Simulation summary

1. CsCl-type MgAu, neutral antisite Mg on the Au sublattice (Mg<sub>Au</sub>), supercell size: 32 atoms, chemical potential limit: Au-rich: MACE-MPA-0 (machine-learned potential) defect formation energy 2.12 eV
2. rhombohedral CrTiC<sub>2</sub> in R-3m, neutral antisite Ti on the Cr sublattice (Ti<sub>Cr</sub>), 28-atom supercell, referenced to the pure elements: GGA-PBE (remark: doubtful: it includes the strain energy of another functional's geometry) defect formation energy -1.54 eV